Computed values

At the r2SCAN with a full core hole level, an O atom (neighbours Ga at 1.86 Å (which has 4 O), Zn at 1.97 Å (3 O), In at 2.06 Å (5 O); 2.23 Å from the defect) at an O vacancy (charge 0; the missing O was bonded to 2 Ga and 1 Zn; nearest metals In at 2.1 Å, Zn at 2.1 Å, Ga at 2.2 Å, Ga at 2.9 Å and In at 3.2 Å) in amorphous InGaZnO4 (1 eV broadening, energy scale calibrated to ZnO's measured peak) (remark: not checked against measurements; a learned potential made the glass) shows a peak cross-section of the O K-edge absorption (1st of 4 peaks) of 0.90 Mb, a peak cross-section of the O K-edge absorption (2nd of 4 peaks) of 1.06 Mb, a peak cross-section of the O K-edge absorption (3rd of 4 peaks) of 0.33 Mb and a peak cross-section of the O K-edge absorption (4th of 4 peaks) of 0.35 Mb. According to transition-state theory on HSE06-D3(BJ)//r2SCAN+rVV10, phenylphosphonic acid adsorbed on SiOCH model surface of methylated a-SiO2 (2.8 Si-CH3/nm², 1.4 OH/nm²) (1.45 nm² periodic slab, gas held at 10 Pa) (remark: not checked against measurements; one patch of a glass that a learned potential made; the slab may have a lower form) has a log10 of the equilibrium fractional coverage by the intact molecule, ignoring reactions (250 °C) of -1.0. According to RPBE//rev-vdW-DF2, the dissociation of adsorbed CH2C(CH2)O into adsorbed CH2C(CH)O and H on Ru(10-15) has an activation barrier from the adsorbed reactant of 1.00 eV.